Q: What does r2SCAN give for F diffusion along the coincidence interface of Rh(111) with Ti-terminated TiN(111) (matched at 16:13 surface cells, rotated by 13.9°, TiN strained by -0.4% and -0.4%) (remark: this method missed its lab check; an idealized interface)?
A: The F_Rh–V_Rh pair migration barrier along [$\bar{1}$01] is 2.25 eV, the F_Rh–V_Rh pair migration barrier along [1$\bar{2}$1] is 2.25 eV, the diffusion barrier of interstitial F along [$\bar{1}$01] is 1.90 eV and the diffusion barrier of interstitial F along [1$\bar{2}$1] is 1.90 eV.